First-principles data

## near-interface oxygen vacancy in a-Al2O3/a-InGa3Zn2O8, at a depth of 3.0 Å in amorphous Al2O3 from interface 1, 3-fold coordinated by Al
HISS results
remark: one site in one model; a metastable level in HSE06; the same calculation in HSE06 missed its lab check
transition level above valence band of amorphous InGa3Zn2O8 (+1/0): 3.35 eV

## an O vacancy near the interface of amorphous HfO2 on amorphous InGa3Zn2O8, 1.4 Å into the amorphous InGa3Zn2O8 from interface 1
r²SCAN results
remark: one site in one model; one charge is only metastable; the glass itself may hold the carrier; includes a wider rearrangement of the stack; a lower structure may be missing; the same calculation in HSE06 missed its lab check
transition level above valence band of amorphous InGa3Zn2O8 (+2/0): 2.34 eV